Calculated properties

Crystal	Case	Functional	Q_Bader(K), q = -1 [e]
rock-salt lead(II) selenide	lead-site potassium	r2SCAN+rVV10	0.77